InGa3P4 (space group Pmm2) by PET-OMat-S (machine-learned potential) => κ<sub>l</sub>,avg (300 K) 40.53 W m⁻¹ K⁻¹, average lattice thermal conductivity of the isotopically pure crystal at 300 K 42.01 W m⁻¹ K⁻¹
HfAg2In (space group Fm-3m) by SCAN => average DOS within approximately ±0.2 eV of the Fermi level 0.326 states/eV per atom, average band velocity magnitude at E<sub>F</sub> 7.632 10⁵ m/s